Simulation summary

According to r²SCAN, Sc3Zn2Al (space group Cmmm) has an E_f of -0.43 eV/atom.

At the HSE level, EuO (space group Fm-3m, cubic) shows an E_f of -2.74 eV/atom. In the lab, EuO (Fm-3m) shows a formation enthalpy of -3.057 eV/atom (cubic, 298 K).

According to r²SCAN, Mg16Co15PbGe16 (space group I-42m, tetragonal) has an E_f of -0.15 eV/atom.

At the r²SCAN level, Mg32Rh31BeSi32 (space group Cm) (no spin) shows an E_f of -0.72 eV/atom.

According to r2SCAN+rVV10, LaPtAu (space group Pmma, orthorhombic) has an E_f of -0.99 eV/atom.

According to HSEsol, Ag8Mg16GaAl7Te32 (space group I-42m, tetragonal) has an E_f of -0.73 eV/atom.

At the r2SCANh level, Ag16BiGa7Al8S32 (space group I-4, tetragonal) shows an E_f of -0.78 eV/atom.

According to HSE, Sr5Ga6O14 (space group Cmc2_1, orthorhombic) has an E_f of -2.41 eV/atom.

According to r2SCAN+rVV10, In4Se3 (space group Pnnm, orthorhombic) has an E_f of -0.55 eV/atom.

At the HSE level, LaCdPO (space group P4/nmm) shows an E_f of -1.89 eV/atom.

At the r2SCAN+rVV10 level, BaCu2Se3 (space group Cmcm, orthorhombic) shows an E_f of -0.85 eV/atom.

At the r²SCAN level, Cu2In2SeS3 (space group C2, monoclinic) shows an E_f of -0.62 eV/atom.

At the r2SCAN+rVV10 level, Sr4MoO6 (space group R-3c, rhombohedral) shows an E_f of -2.84 eV/atom.

According to r2SCAN+rVV10, K16PbSi7Se8S16 (space group Cm, monoclinic) has an E_f of -1.20 eV/atom.

According to r²SCAN, Ag2CuTaTe4 (space group P-42m, tetragonal) has an E_f of -0.30 eV/atom.

At the r²SCAN level, La3CoGe3 (space group Imm2, orthorhombic) shows an E_f of -0.75 eV/atom.

At the HSE level, Ca5MnO6 (space group C2/m) shows an E_f of -2.80 eV/atom.

At the r2SCAN+U level, Sr7BiW16O48 (space group P1, triclinic) shows an E_f of -2.38 eV/atom.

According to r²SCAN, Ag16Cd7Ge8TcTe8Se24 (space group Cm, monoclinic) has an E_f of -0.28 eV/atom.

According to r²SCAN, AcPt2In (space group P6_3/mmc, hexagonal) has an E_f of -1.00 eV/atom.

At the r²SCAN level, MgIrGe (space group Pnma) shows an E_f of -0.53 eV/atom.

At the rev-vdW-DF2 level, Bi2MgTe4 (space group R-3m, rhombohedral) shows an E_f of -0.40 eV/atom.

According to GGA-PBEsol, Zr5N2 (space group C2/c, monoclinic) has an E_f of -1.16 eV/atom.

According to r²SCAN, KCr4O8 (space group I4/m, tetragonal) has an E_f of -2.27 eV/atom.

According to rev-vdW-DF2, ordered Hg0.5Zn0.5Se (space group R3m, rhombohedral) has an E_f of -0.39 eV/atom.

According to r2SCAN+U, ZnNiGeO4 (space group P4_122, tetragonal) has an E_f of -1.74 eV/atom.

At the r2SCAN+rVV10 level, ordered PbTe0.5Se0.5 (space group R-3m, rhombohedral) shows an E_f of -0.57 eV/atom.

At the r²SCAN level, LiLaO2 (space group P2_1/c, monoclinic) shows an E_f of -3.04 eV/atom.

At the r²SCAN level, MoCoGe (space group Pnma, orthorhombic) shows an E_f of -0.07 eV/atom.

At the HSE level, wurtzite CdS (space group P63mc) shows an E_f of -0.78 eV/atom. In the lab, it shows a formation enthalpy of -162 kJ/mol (α (hexagonal), 298 K).

According to r²SCAN, Lu2CoAl4Si2 (space group I4/mmm) has an E_f of -0.60 eV/atom.

According to r²SCAN, FeGa15Si16O48 (space group P31m, trigonal) has an E_f of -2.44 eV/atom.